Compound	Case	Theory	Remark	Molecular adsorption energy (negative if bound) [eV]
clean TiN(100) surface	Mo(CO)6 adsorbed on a full inhibitor layer of acetic acid (bound by AcOH → C2H3O2* + ½ H2; 5.6 per nm²), less one molecule per cell,, supercell area of 1.78 nm²	r2SCAN+rVV10	not checked against measurements	-1.02
bare tungsten(110)	methoxo(methyl)bis(methylcyclopentadienyl)hafnium adsorbed on a full inhibitor layer of butanethiol (bound by BuSH → C4H9S* + ½ H2; 6.1 per nm²), supercell area of 1.48 nm²	rev-vdW-DF2//r2SCAN+rVV10	not checked against measurements	-0.49
amorphous HfO2 film surface with an areal OH density of 6.7/nm²	diethylzinc adsorbed on a full inhibitor layer of (dimethylamino)trimethylsilane (bound by SiMe3(NMe2) + H* → SiC3H9* + C2H7N; 2.5 per nm²), less one molecule per cell,, supercell area of 1.19 nm²	ωB97M-V//r2SCAN+rVV10	not checked against measurements; one patch of a glass that a learned potential made	-1.04
a-SiO2 surface covered with fluorine at 4.1 atoms/nm²	MoOCl4 adsorbed, supercell area of 1.45 nm²	HSE06-D3(BJ)//r2SCAN+rVV10	not checked against measurements; one patch of a glass that a learned potential made; the slab has a lower form	-0.88
bare Cu(111)	pentakis(dimethylamido)tantalum adsorbed on a full inhibitor layer of aniline (bound by aniline → C6H6N* + ½ H2; 5.4 per nm²), less one molecule per cell,, 1.48 nm² cell	rev-vdW-DF2//r2SCAN+rVV10	not checked against measurements	-0.58
bare ruthenium(0001)	triethylaluminium adsorbed on a full inhibitor layer of butanethiol (bound by BuSH → C4H9S* + ½ H2; 5.7 per nm²), less one molecule per cell,, supercell area of 1.57 nm²	r2SCAN+rVV10	not checked against measurements	-0.57